At the HLE17 level, the (010) surface of GaAlBAs3 (Cm) (9.4 Å film) shows an ionization potential of 6.3 eV.
According to HSEsol, the KGdPdO3(100) surface (C2/m, No. 12) (6.3 Å film) has an ionization potential of 4.2 eV.
At the LAK level, an ultrathin sheet of ZrSnS4 (Pmc21, No. 26) (2 layers) shows an ionization potential of 7.1 eV.
At the r2SCAN level, the ZnHfN2(110) surface (I-42d, No. 122) (6.6 Å film) shows an ionization potential of 4.0 eV.
According to MS1, an ultrathin sheet of MnS2 (manganese disulfide) (P63mc, No. 186) (4 layers) (remark: doubtful) has an ionization potential of 5.7 eV.
According to PBEsol, an ultrathin sheet of NaSnBr3 (sodium tin bromide) has an ionization potential of 6.3 eV.
According to HSE06@PBE, the MgZn2S3(100) surface (I-4m2, No. 119) (5.8 Å film) has an ionization potential of 6.8 eV.
According to PBEsol+D3, the Mg2HgZn2Se5(100) surface (I-4m2, No. 119) (6.2 Å film) has an ionization potential of 5.4 eV.
At the r2SCAN level, the LiMnF4(010) surface (P21/c, No. 14) (7.0 Å film) shows an ionization potential of 7.5 eV.
At the r2SCAN level, an ultrathin sheet of AcFBrI (remark: doubtful) shows an ionization potential of 7.0 eV.
At the HISS level, the In4N3As(11-20) surface (P3m1, No. 156) (7.3 Å film) shows an ionization potential of 5.3 eV.
According to rSCAN, the RbClF(100) surface (I4/mmm, No. 139) (7.9 Å film) has an ionization potential of 5.4 eV.
According to optPBE-vdW, a (100) film of Fr4OCl2 (about 14 Å thick (on the ordered crystal's own axes)) has an ionization potential of 2.4 eV.
At the r²SCAN+D3(BJ) level, the AlBP2(100) surface (Pmn21, No. 31) (15.5 Å film) shows an ionization potential of 5.3 eV.
According to r²SCAN+rVV10, an ultrathin sheet of PtSe2Br2 (C2/m, No. 12) (1 layer) has an ionization potential of 6.2 eV.
At the HISS level, the Mg2CdO3(010) surface (Cc, No. 9) (5.0 Å film) shows an ionization potential of 6.7 eV.
At the WC level, the (100) surface plane of KAuO2 (potassium aurate) (Cmcm, No. 63) (8.7 Å film) shows an ionization potential of 3.6 eV.
According to vdW-DF-C09, the (010) surface of Pb3SSe2 (P21/m) (8.5 Å film) has an ionization potential of 4.6 eV.
At the PBEsol level, the (111) surface plane of Li2PtH6 (lithium hexahydridoplatinate(IV)) (Fm-3m, No. 225) (15.3 Å film) shows an ionization potential of 6.0 eV.
According to PBEsol, the InMnF3(100) surface (C2/m, No. 12) (16.2 Å film) (remark: not the ground state) has an ionization potential of 4.2 eV.
At the HSEsol level, the Mg2Zn3SSe4(010) surface (Cm, No. 8) (4.0 Å film) shows an ionization potential of 6.8 eV.
At the HSE06+D3 level, an ultrathin sheet of MgTe (magnesium telluride) (R-3m, No. 166) (4 layers) shows an ionization potential of 6.1 eV.
According to r²SCAN+rVV10, an ultrathin sheet of Mg2Al2S3Te2 (P-3m1, No. 164) (2 layers) has an ionization potential of 5.5 eV.
According to SCAN+rVV10, the arsenopyrite-type rhodium diphosphide(100) surface (10.6 Å film) has an ionization potential of 5.5 eV.
According to HSE06, the Cd4SSe2Te(100) surface (I-42m, No. 121) (6.1 Å film) has an ionization potential of 6.5 eV.
According to HSE06, the NaLiBe2As2(11-20) surface (P-3m1, No. 164) (7.6 Å film) has an ionization potential of 4.9 eV.
At the PBEsol level, the (10-11) surface plane of Na3Bi (sodium bismuthide) (P-3c1, No. 165) (10.3 Å film) shows an ionization potential of 3.3 eV.
At the HSE06 level, the (010) surface of Na2ZrSe3 (C2/m) (6.0 Å film) shows an ionization potential of 6.0 eV.
At the TM level, the (001) surface plane of BaTiO3 (BTO) (C2/c, No. 15) (11.9 Å film) shows an ionization potential of 5.5 eV.
At the HSE12s level, the ordered AlP0.4Sb0.6(100) surface (I-4m2, No. 119) (6.2 Å film) shows an ionization potential of 5.1 eV.
According to HSE06, a thin film exposing the (101) face of BaCaAsF (about 8 Å thick (on the ordered crystal's own axes), with Pb for the outermost Ca) has an ionization potential of 4.0 eV.
At the N12-SX level, the AgZnGaSe3(010) surface (Cm, No. 8) (8.0 Å film) (remark: doubtful: this k-mesh is coarse for a metal) shows an ionization potential of 6.0 eV.